Calculated properties

compound, case, functional, remark, stable charge q for EF at the VBM of monoclinic HfO2 [e], stable charge with the Fermi level at the CBM of monoclinic HfO2 [e]
O vacancy near the interface of monoclinic HfO2(001) on amorphous SiO2, "a-SiO2 side, 6.2 Å from interface 2, site with 2 Si nearest neighbors", HSE06, one site in one model; shallow levels aren't counted; includes a wider rearrangement of the stack, 2, 0.00